Task: estimate the PBE0-D3(BJ) result for the gas-phase reaction Y(MeCp)3 → Y(MeCp)2 + MeCp.
Answer: min. d(Y-C) to the dissociating ligand, reactant structure 2.644 Å, r_max(Y–C), leaving ligand, reactant 2.710 Å, cumulative Wiberg-Mayer bond order of the leaving ligand to the remaining fragment 0.98, QTAIM charge of the leaving ligand in the reactant -0.64 e and unrelaxed electronic dissociation energy 424 kJ/mol